{"formula": "Mg₂Pd₅GaSi₂", "sg": "P4/mbm", "xc": "r²SCAN", "formation energy [eV/atom]": -0.61}
{"formula": "YZrZn₃", "sg": "Cmcm", "xc": "r²SCAN", "colour parameter L*": 74, "redness (a*)": 6, "yellowness (b*)": 10, "metric chroma C*_ab": 12}
{"formula": "LaYPdZn", "sg": "Amm2", "xc": "r²SCAN", "product of resistivity and electron mean free path along the least favourable axis [×10⁻¹⁶ Ω m²]": 19.0}
{"formula": "Al₅As₃S₃", "sg": "Pmm2", "xc": "r²SCAN", "energy separation between the two highest valence bands [eV]": 0.23}
{"formula": "K₃MnBr₅", "sg": "I4/mcm", "xc": "r2SCAN+U+rVV10", "average net Bader charge per K atom [e]": 0.86, "average net Bader charge per Mn atom [e]": 1.29, "average net Bader charge per Br atom [e]": -0.77}
{"formula": "Cr₂S₃", "sg": "P2₁/m", "xc": "r²SCAN", "Cr 3d orbital occupancy per atom": 4.7, "barycentre of the filled part of the Cr 3d band referenced to the valence band edge E_v [eV]": -2.31, "S 3p orbital occupancy per atom": 4.6, "barycentre of the filled part of the S 3p band referenced to the valence band edge E_v [eV]": -3.17}
{"formula": "Cu(AsF6)F", "sg": "Imma", "xc": "HSE06", "theoretical minimum direct band gap [eV]": 5.00}
{"formula": "Sr₃TiVO₇", "sg": "I4mm", "xc": "HSE06", "theoretical minimum direct band gap [eV]": 2.37}
{"formula": "Ba2Pd6InB", "sg": "R-3m", "xc": "r²SCAN", "free-carrier plasma frequency [eV]": 3.15, "RMS Fermi velocity [×10⁵ m/s]": 4.40, "ρ_0 × λ [×10⁻¹⁶ Ω m²]": 23.4, "minimum plasma energy ħω_p [eV]": 2.92, "max. plasma freq. [eV]": 3.26, "resistivity × MFP along the best axis [×10⁻¹⁶ Ω m²]": 22.9}
{"formula": "Zr4Ni3Rh", "sg": "Pmm2", "xc": "r²SCAN", "R(450 nm) [%]": 50, "R(550 nm) [%]": 54, "R(633 nm) [%]": 56, "R(650 nm) [%]": 57}
{"formula": "C₃₀H₂₀Cu₄N₂O₁₆", "sg": "P-1", "xc": "r2SCAN+rVV10", "N 2p orbital occupancy per atom": 3.4, "barycentre of the filled part of the N 2p band referenced to the valence band edge E_v [eV]": -5.07, "H 1s orbital occupancy per atom": 0.6, "barycentre of the filled part of the H 1s band referenced to the valence band edge E_v [eV]": -6.23, "Cu 3d orbital occupancy per atom": 9.2, "barycentre of the filled part of the Cu 3d band referenced to the valence band edge E_v [eV]": -2.17}
{"formula": "U3Fe2Si7", "sg": "Cmmm", "xc": "r²SCAN", "electronic DOS at the Fermi energy [per eV per atom]": 0.40}
{"formula": "CrWN₂", "sg": "Amm2", "xc": "r²SCAN", "G-modulus [GPa]": 126, "modulus of elasticity [GPa]": 327, "ν": 0.30, "density [g/cc]": 10.8, "bulk modulus [GPa]": 269, "universal anisotropy": 5.6}
{"formula": "NbCuSi", "sg": "P4/nmm", "xc": "r²SCAN", "free-carrier plasma frequency [eV]": 2.45, "RMS Fermi velocity [×10⁵ m/s]": 4.73, "ρ_0 × λ [×10⁻¹⁶ Ω m²]": 41.7, "minimum plasma energy ħω_p [eV]": 2.43, "max. plasma freq. [eV]": 2.46, "resistivity × MFP along the best axis [×10⁻¹⁶ Ω m²]": 41.0}
{"formula": "Zn₄BeS₅", "sg": "I-4m2", "xc": "r2SCAN shifted to the HSE06 gap", "static refractive index n(0)": 2.27, "ion-clamped dielectric constant": 5.17, "index of refraction n for 589 nm light": 2.35, "birefringence in the long-wavelength limit": 0.015, "Δn at 589 nm": 0.016, "Abbe coefficient": 23}
{"formula": "InU3O10", "sg": "P-1", "xc": "r2SCAN+U", "G-modulus [GPa]": 52.3, "modulus of elasticity [GPa]": 138, "ν": 0.32, "density [g/cc]": 7.66, "bulk modulus [GPa]": 122, "universal anisotropy": 3.3}
{"formula": "SrHfCu₁₀", "sg": "Pmmm", "xc": "r²SCAN", "Hf 5d orbital occupancy per atom": 3.1, "DOS-weighted average of E − E_F over occupied Hf 5d states [eV]": -2.68, "Cu 3d orbital occupancy per atom": 9.8, "DOS-weighted average of E − E_F over occupied Cu 3d states [eV]": -3.20}
{"formula": "Mg4ZnO5", "sg": "C2/m", "xc": "HSE06", "theoretical minimum direct band gap [eV]": 5.77, "theoretical band gap in the presence of spin-orbit coupling [eV]": 5.40}
{"formula": "Mg3Au4Ga", "sg": "P4/mmm", "xc": "r²SCAN", "atomic volume [Å³ per atom]": 17.2}
{"formula": "Rb3V5O14", "sg": "P31m", "xc": "r²SCAN", "electron density-of-states effective mass [m_0]": 6.2, "effective DOS N_c (T = 300 K) [cm^-3]": 3.9e+20, "energy separation between the two lowest conduction bands [eV]": 0.00, "m_h [m_0]": 3.8, "m*_DOS,h [m_0]": 11, "effective density of states for holes at T = 300 K [cm^-3]": 9.2e+20}
{"formula": "La₃Mn₂N₅", "sg": "Immm", "xc": "r²SCAN", "G-modulus [GPa]": 87.6, "modulus of elasticity [GPa]": 219, "ν": 0.25, "density [g/cc]": 6.78, "bulk modulus [GPa]": 147, "universal anisotropy": 0.21}
{"formula": "C₁₀H₂₄CoN₂O₁₆S₂", "sg": "P-1", "xc": "r2SCAN+U+rVV10", "effective mass of electrons [m_0]": 5.60}
{"formula": "TlAg2UCl8", "sg": "P-1", "xc": "r2SCAN+U", "absolute value of the spin moment μ_S at the U site (SOC included) [μB]": 1.04, "net μ_spin (SOC) [μB per formula unit]": 0.94}
{"formula": "CrPa₈S₁₇", "sg": "C2/m", "xc": "r²SCAN", "free-carrier plasma frequency [eV]": 0.54, "RMS Fermi velocity [×10⁵ m/s]": 0.77, "ρ_0 × λ [×10⁻¹⁶ Ω m²]": 143, "minimum plasma energy ħω_p [eV]": 0.36, "max. plasma freq. [eV]": 0.76, "resistivity × MFP along the best axis [×10⁻¹⁶ Ω m²]": 77.5}